First-principles data

formula  space group  case  method  result
Ti₄CdSiC₂  P-6m2, no. 187  -  r²SCAN+SOC  density of electronic states g(E) within roughly 0.2 eV on either side of the Fermi level 0.399 states/eV per atom
CaAg₆Ge₂  P4/mmm, no. 123  (001) plane strained biaxially by +2%  PBEsol  density of electronic states g(E) within roughly 0.2 eV on either side of the Fermi level 0.272 states/eV per atom; ΔE vs. the undeformed cell 3.680 meV atom⁻¹; mean in-plane normal stress in the tension-positive convention 1.549 GPa
MgLa2CoCu  P4/mmm  on the lattice of MgLa2CoAg  HSE06  density of electronic states g(E) within roughly 0.2 eV on either side of the Fermi level 0.429 states/eV per atom; largest local spin magnetic moment μ_spin 0.000 μB
Hf₂NbGa  Cmcm, no. 63  -  optPBE-vdW  density of electronic states g(E) within roughly 0.2 eV on either side of the Fermi level 0.839 states/eV per atom